Calculated properties

## Rb4KH5 (R-3m)
PET-OMAD-S (machine-learned potential) results
G_VRH: 9.12 GPa
modulus of elasticity (Hill average): 22.47 GPa
elastic stiffness coefficient c11: 25.31 GPa
elastic stiffness coefficient c12: 6.98 GPa
elastic stiffness coefficient c13: 9.00 GPa
elastic stiffness coefficient c33: 24.91 GPa

## ordered Ga0.6Al0.4P0.8As0.2 (R3m, no. 160)
GFN1-xTB (tight binding) results
G_VRH: 36.56 GPa
modulus of elasticity (Hill average): 92.88 GPa
elastic stiffness coefficient c11: 123.0 GPa
elastic stiffness coefficient c12: 44.02 GPa
elastic stiffness coefficient c13: 35.49 GPa
elastic stiffness coefficient c33: 130.2 GPa